Relaxed structures from a DFT study of these cases, among others:
- the reaction O(surface) + H2S(g) → S(surface) + H2O(g) on initially bare amorphous HfO2, after replacing 0.8 O per nm² by S
- the reaction O(surface) + 1/2 S2(g) → S(surface) + 1/2 O2(g) on initially bare amorphous HfO2, after replacing 0.8 O per nm² by S
- the reaction O(surface) + H2S(g) → S(surface) + H2O(g) on initially bare amorphous HfO2, after replacing 2.5 O per nm² by S
- the reaction O(surface) + 1/2 S2(g) → S(surface) + 1/2 O2(g) on initially bare amorphous HfO2, after replacing 2.5 O per nm² by S
- the reaction O(surface) + H2S(g) → S(surface) + H2O(g) on initially bare amorphous HfO2, after replacing 5.0 O per nm² by S
- the reaction O(surface) + 1/2 S2(g) → S(surface) + 1/2 O2(g) on initially bare amorphous HfO2, after replacing 5.0 O per nm² by S
- the reaction O(surface) + H2S(g) → S(surface) + H2O(g) on initially bare amorphous HfO2, after replacing 7.5 O per nm² by S
- the reaction O(surface) + 1/2 S2(g) → S(surface) + 1/2 O2(g) on initially bare amorphous HfO2, after replacing 7.5 O per nm² by S

They can include metastable forms and reference structures, such as a clean host or a free molecule. Learned potentials proposed many of the starting structures, and made any amorphous part.

The surface at one coverage (H6Hf28O58S), relaxed in r2SCAN+rVV10 with the first 49 atoms held:
93
Lattice="11.0452 0 0 -0.3012 10.8186 0 0 0 31" pbc="T T F"
H 3.936 6.808 2
O 4.147 7.473 2.655
H 0.503 1.544 3.021
H 2.618 3.776 3.005
O 1.034 0.885 3.479
O 1.971 3.436 3.627
H 6.892 8.544 3.691
O 1.544 9.102 3.869
O 9.528 8.735 4.066
Hf 3.057 7.979 4.209
H 4.377 10.627 4.22
O 2.018 6.307 4.3
O 4.565 9.685 4.311
O 6.901 8.257 4.61
Hf -0.088 9.996 4.559
O 10.165 4.413 4.75
Hf 2.333 1.742 4.914
O 4.261 1.958 4.916
Hf 1.026 4.792 4.981
H 6.879 6.044 4.958
O 9.872 0.572 5.287
O 6.962 5.309 5.578
O 7.571 2.533 5.751
Hf 8.725 8.243 5.782
O 1.72 0.124 5.932
Hf 5.617 9.168 6.042
O 1.548 3.061 6.129
Hf 8.717 4.309 6.109
O 3.958 7.954 6.117
Hf 5.618 2.347 6.356
O 9.403 6.454 6.389
O 10.53 9.066 6.431
O 5.564 0.263 6.567
Hf 8.797 1.012 6.78
O 7.66 9.826 6.836
O 0.983 5.385 6.872
O 5.046 4.194 6.951
O 6.887 7.56 6.973
O 9.74 2.813 7.215
Hf 6.206 5.764 7.69
O 1.466 8.172 7.661
Hf 0.733 10.249 7.7
Hf -0.152 6.857 7.828
Hf 0.517 3.438 7.92
O 7.726 4.499 7.956
O 4.279 2.079 8.061
O 6.846 1.814 8.203
Hf 3.387 7.977 8.179
O 5.192 9.052 8.168
O 9.917 0.178 8.308
O 4.139 6.134 8.317
O 0.964 1.488 8.383
O 2.819 10.204 8.49
Hf 5.107 0.282 8.613
O 10.309 5.037 8.609
Hf 3.933 3.979 8.708
Hf 7.383 8.723 8.747
O 9.422 8.074 8.853
O 1.974 4.127 9.207
O 6.764 6.898 9.415
O 5.721 4.457 9.621
O 6.644 10.421 9.606
Hf 7.373 3.098 9.687
O 0.463 9.895 9.756
O 0.513 6.808 9.883
Hf 10.724 1.029 10.036
O 3.048 8.18 10.229
O 10.958 3.086 10.281
O 8.693 1.638 10.432
O 4.416 0.366 10.484
O 3.795 3.013 10.512
Hf 10.392 5.072 10.588
O 8.393 4.676 10.676
Hf 10.248 8.563 10.803
Hf 2.322 10.129 10.859
O 7.948 8.648 10.951
O 1.548 1.203 11.105
Hf 1.958 3.197 11.167
Hf 7.604 6.513 11.183
O 6.228 2.591 11.33
O 3.548 5.577 11.346
Hf 1.98 6.813 11.278
Hf 7.638 10.744 11.29
O 9.679 10.437 11.456
O 9.604 6.744 11.617
Hf 5.042 4.331 11.72
O 0.986 4.976 11.806
O 1.012 8.492 11.899
Hf 4.855 1.018 12.295
O 6.313 5.734 12.362
O 3.157 10.494 12.627
O 6.585 0.14 12.666
S 3.63 3.017 13.381

The surface at one coverage (H6Hf28O56S3), relaxed in r2SCAN+rVV10 with the first 49 atoms held:
93
Lattice="11.0452 0 0 -0.3012 10.8186 0 0 0 31" pbc="T T F"
H 3.936 6.808 2
O 4.147 7.473 2.655
H 0.503 1.544 3.021
H 2.618 3.776 3.005
O 1.034 0.885 3.479
O 1.971 3.436 3.627
H 6.892 8.544 3.691
O 1.544 9.102 3.869
O 9.528 8.735 4.066
Hf 3.057 7.979 4.209
H 4.377 10.627 4.22
O 2.018 6.307 4.3
O 4.565 9.685 4.311
O 6.901 8.257 4.61
Hf -0.088 9.996 4.559
O 10.165 4.413 4.75
Hf 2.333 1.742 4.914
O 4.261 1.958 4.916
Hf 1.026 4.792 4.981
H 6.879 6.044 4.958
O 9.872 0.572 5.287
O 6.962 5.309 5.578
O 7.571 2.533 5.751
Hf 8.725 8.243 5.782
O 1.72 0.124 5.932
Hf 5.617 9.168 6.042
O 1.548 3.061 6.129
Hf 8.717 4.309 6.109
O 3.958 7.954 6.117
Hf 5.618 2.347 6.356
O 9.403 6.454 6.389
O 10.53 9.066 6.431
O 5.564 0.263 6.567
Hf 8.797 1.012 6.78
O 7.66 9.826 6.836
O 0.983 5.385 6.872
O 5.046 4.194 6.951
O 6.887 7.56 6.973
O 9.74 2.813 7.215
Hf 6.206 5.764 7.69
O 1.466 8.172 7.661
Hf 0.733 10.249 7.7
Hf -0.152 6.857 7.828
Hf 0.517 3.438 7.92
O 7.726 4.499 7.956
O 4.279 2.079 8.061
O 6.846 1.814 8.203
Hf 3.387 7.977 8.179
O 5.192 9.052 8.168
O 9.944 0.222 8.281
O 4.181 6.155 8.316
O 1.011 1.495 8.459
O 10.301 5.02 8.618
O 2.771 10.166 8.551
Hf 5.175 0.342 8.675
Hf 4.042 3.992 8.826
O 9.384 8.115 8.801
Hf 7.358 8.723 8.757
O 2.04 4.106 9.153
O 6.746 6.889 9.41
Hf 7.424 3.198 9.579
O 5.816 4.412 9.605
O 6.647 10.457 9.575
O 0.401 9.934 9.711
O 0.379 6.87 9.913
Hf 10.701 1.091 10.04
O 3.033 8.063 10.245
O 0.038 3.15 10.322
O 8.812 1.797 10.356
O 3.826 2.781 10.541
O 4.341 0.064 10.639
Hf 10.346 5.14 10.607
Hf 2.233 9.921 10.597
O 8.357 4.723 10.762
Hf 10.11 8.585 10.753
O 6.383 1.968 10.909
O 7.884 8.664 10.895
O 3.375 5.312 11.025
Hf 2.035 3.487 11.151
Hf 7.529 6.579 11.209
Hf 7.824 0.192 11.252
O 9.529 10.494 11.34
Hf 1.924 6.878 11.524
O 9.53 6.814 11.652
O 0.963 8.646 11.809
Hf 4.774 1.568 11.912
O 0.906 5.093 11.88
S 1.625 1.093 11.952
O 6.184 6.176 12.524
Hf 4.362 5.489 12.702
O 3.086 6.845 13.135
S 6.373 0.103 13.215
S 3.694 3.296 13.529

The surface at one coverage (H6Hf28O53S6), relaxed in r2SCAN+rVV10 with the first 49 atoms held:
93
Lattice="11.0452 0 0 -0.3012 10.8186 0 0 0 31" pbc="T T F"
H 3.936 6.808 2
O 4.147 7.473 2.655
H 0.503 1.544 3.021
H 2.618 3.776 3.005
O 1.034 0.885 3.479
O 1.971 3.436 3.627
H 6.892 8.544 3.691
O 1.544 9.102 3.869
O 9.528 8.735 4.066
Hf 3.057 7.979 4.209
H 4.377 10.627 4.22
O 2.018 6.307 4.3
O 4.565 9.685 4.311
O 6.901 8.257 4.61
Hf -0.088 9.996 4.559
O 10.165 4.413 4.75
Hf 2.333 1.742 4.914
O 4.261 1.958 4.916
Hf 1.026 4.792 4.981
H 6.879 6.044 4.958
O 9.872 0.572 5.287
O 6.962 5.309 5.578
O 7.571 2.533 5.751
Hf 8.725 8.243 5.782
O 1.72 0.124 5.932
Hf 5.617 9.168 6.042
O 1.548 3.061 6.129
Hf 8.717 4.309 6.109
O 3.958 7.954 6.117
Hf 5.618 2.347 6.356
O 9.403 6.454 6.389
O 10.53 9.066 6.431
O 5.564 0.263 6.567
Hf 8.797 1.012 6.78
O 7.66 9.826 6.836
O 0.983 5.385 6.872
O 5.046 4.194 6.951
O 6.887 7.56 6.973
O 9.74 2.813 7.215
Hf 6.206 5.764 7.69
O 1.466 8.172 7.661
Hf 0.733 10.249 7.7
Hf -0.152 6.857 7.828
Hf 0.517 3.438 7.92
O 7.726 4.499 7.956
O 4.279 2.079 8.061
O 6.846 1.814 8.203
Hf 3.387 7.977 8.179
O 5.192 9.052 8.168
O 9.971 0.213 8.258
O 4.166 6.151 8.328
O 1.029 1.494 8.445
O 2.791 10.169 8.533
O 10.311 5.042 8.614
Hf 5.18 0.338 8.66
Hf 4.048 3.977 8.813
O 9.359 8.094 8.756
Hf 7.333 8.705 8.764
O 2.059 4.151 9.175
O 6.695 6.886 9.422
Hf 7.419 3.207 9.575
O 5.808 4.424 9.594
O 6.64 10.46 9.579
O 0.41 9.892 9.722
Hf 10.697 1.095 10.019
O 0.392 6.902 9.969
O 8.814 1.823 10.323
O 0.034 3.154 10.254
O 2.963 8.068 10.255
O 4.344 0.109 10.623
O 3.847 2.827 10.568
Hf 10.338 5.138 10.597
Hf 2.263 9.968 10.588
O 8.354 4.706 10.734
Hf 10.017 8.598 10.727
O 6.406 2.002 10.945
O 7.867 8.633 10.872
Hf 7.797 0.248 11.245
Hf 2.031 3.471 11.156
Hf 7.535 6.543 11.22
O 3.416 5.343 11.269
O 9.474 10.516 11.286
Hf 1.944 6.803 11.528
O 9.482 6.792 11.59
S 1.565 1.123 11.889
Hf 4.789 1.573 11.937
O 0.882 5.051 11.857
S 0.857 8.805 12.472
Hf 4.321 5.276 12.998
S 6.35 0.081 13.202
S 6.555 6.107 13.34
S 3.561 3.076 13.609
S 2.919 6.873 13.883

The surface at one coverage (H6Hf28O50S9), relaxed in r2SCAN+rVV10 with the first 49 atoms held:
93
Lattice="11.0452 0 0 -0.3012 10.8186 0 0 0 31" pbc="T T F"
H 3.936 6.808 2
O 4.147 7.473 2.655
H 0.503 1.544 3.021
H 2.618 3.776 3.005
O 1.034 0.885 3.479
O 1.971 3.436 3.627
H 6.892 8.544 3.691
O 1.544 9.102 3.869
O 9.528 8.735 4.066
Hf 3.057 7.979 4.209
H 4.377 10.627 4.22
O 2.018 6.307 4.3
O 4.565 9.685 4.311
O 6.901 8.257 4.61
Hf -0.088 9.996 4.559
O 10.165 4.413 4.75
Hf 2.333 1.742 4.914
O 4.261 1.958 4.916
Hf 1.026 4.792 4.981
H 6.879 6.044 4.958
O 9.872 0.572 5.287
O 6.962 5.309 5.578
O 7.571 2.533 5.751
Hf 8.725 8.243 5.782
O 1.72 0.124 5.932
Hf 5.617 9.168 6.042
O 1.548 3.061 6.129
Hf 8.717 4.309 6.109
O 3.958 7.954 6.117
Hf 5.618 2.347 6.356
O 9.403 6.454 6.389
O 10.53 9.066 6.431
O 5.564 0.263 6.567
Hf 8.797 1.012 6.78
O 7.66 9.826 6.836
O 0.983 5.385 6.872
O 5.046 4.194 6.951
O 6.887 7.56 6.973
O 9.74 2.813 7.215
Hf 6.206 5.764 7.69
O 1.466 8.172 7.661
Hf 0.733 10.249 7.7
Hf -0.152 6.857 7.828
Hf 0.517 3.438 7.92
O 7.726 4.499 7.956
O 4.279 2.079 8.061
O 6.846 1.814 8.203
Hf 3.387 7.977 8.179
O 5.192 9.052 8.168
O 9.997 0.208 8.256
O 4.158 6.144 8.313
O 1.044 1.499 8.438
O 2.792 10.112 8.601
Hf 5.178 0.322 8.662
O 10.302 5.045 8.662
Hf 4.062 3.958 8.799
O 9.414 8.11 8.801
Hf 7.355 8.719 8.763
O 2.098 4.109 9.194
O 6.736 6.898 9.408
Hf 7.42 3.217 9.567
O 5.807 4.444 9.569
O 6.638 10.476 9.567
O 0.443 9.942 9.783
Hf 10.734 1.12 10.028
S 0.921 6.83 10.093
O 8.853 1.854 10.257
O 0.078 3.179 10.261
O 4.308 0.336 10.563
O 3.913 2.984 10.702
Hf 10.242 5.051 10.7
Hf 2.307 10.07 10.683
O 8.272 4.744 10.754
Hf 10.037 8.669 10.793
S 3.748 8.098 10.911
O 7.877 8.698 10.873
O 6.506 2.059 11.03
Hf 7.807 0.269 11.23
Hf 2.057 3.553 11.184
Hf 7.498 6.614 11.241
O 9.492 10.58 11.32
O 9.456 6.83 11.529
O 3.244 5.253 11.813
S 1.635 1.22 11.949
Hf 4.874 1.638 12
Hf 1.992 6.871 12.409
S 0.765 8.965 12.674
S 0.497 4.801 12.829
S 6.021 10.752 13.11
Hf 4.398 5.126 13.386
S 6.605 6.065 13.383
S 4.039 2.866 14.005
S 3.116 6.74 14.55

The surface at one coverage (H6Hf28O47S12), relaxed in r2SCAN+rVV10 with the first 49 atoms held:
93
Lattice="11.0452 0 0 -0.3012 10.8186 0 0 0 31" pbc="T T F"
H 3.936 6.808 2
O 4.147 7.473 2.655
H 0.503 1.544 3.021
H 2.618 3.776 3.005
O 1.034 0.885 3.479
O 1.971 3.436 3.627
H 6.892 8.544 3.691
O 1.544 9.102 3.869
O 9.528 8.735 4.066
Hf 3.057 7.979 4.209
H 4.377 10.627 4.22
O 2.018 6.307 4.3
O 4.565 9.685 4.311
O 6.901 8.257 4.61
Hf -0.088 9.996 4.559
O 10.165 4.413 4.75
Hf 2.333 1.742 4.914
O 4.261 1.958 4.916
Hf 1.026 4.792 4.981
H 6.879 6.044 4.958
O 9.872 0.572 5.287
O 6.962 5.309 5.578
O 7.571 2.533 5.751
Hf 8.725 8.243 5.782
O 1.72 0.124 5.932
Hf 5.617 9.168 6.042
O 1.548 3.061 6.129
Hf 8.717 4.309 6.109
O 3.958 7.954 6.117
Hf 5.618 2.347 6.356
O 9.403 6.454 6.389
O 10.53 9.066 6.431
O 5.564 0.263 6.567
Hf 8.797 1.012 6.78
O 7.66 9.826 6.836
O 0.983 5.385 6.872
O 5.046 4.194 6.951
O 6.887 7.56 6.973
O 9.74 2.813 7.215
Hf 6.206 5.764 7.69
O 1.466 8.172 7.661
Hf 0.733 10.249 7.7
Hf -0.152 6.857 7.828
Hf 0.517 3.438 7.92
O 7.726 4.499 7.956
O 4.279 2.079 8.061
O 6.846 1.814 8.203
Hf 3.387 7.977 8.179
O 5.192 9.052 8.168
O 10.005 0.147 8.168
O 4.107 6.077 8.283
O 1.007 1.45 8.398
Hf 5.171 0.305 8.635
O 10.351 5.027 8.617
O 2.859 10.188 8.641
Hf 4.067 3.99 8.773
O 9.279 8.098 8.807
Hf 7.303 8.638 8.844
O 2.15 3.818 9.186
O 6.488 6.845 9.382
Hf 7.612 3.165 9.514
O 5.891 4.295 9.623
O 0.399 9.831 9.729
O 6.544 10.437 9.725
Hf 10.612 0.995 9.953
O 0.239 6.912 9.967
O 8.707 1.623 10.165
O 10.927 3.09 10.181
O 8.329 4.862 10.673
Hf 10.382 5.117 10.655
S 3.442 8.1 10.739
Hf 2.108 10.279 10.719
S 4.144 1.352 10.835
Hf 10.131 8.482 10.887
Hf 1.905 3.017 11.133
Hf 6.568 5.794 11.145
O 1.233 1.115 11.213
O 9.417 10.439 11.265
Hf 7.754 0.131 11.422
S 3.931 5.044 11.382
S 7.655 8.256 11.427
O 1.076 4.782 11.687
S 6.946 2.573 12.017
Hf 1.77 6.689 12.195
S 1.015 9.111 12.597
S 10.206 6.666 12.651
Hf 5.134 1.627 13.297
S 5.902 10.332 13.329
S 2.779 2.687 13.472
S 6.356 6.033 13.52
Hf 4.308 4.763 13.847
S 2.611 6.376 14.416
S 5.498 3.05 15.18
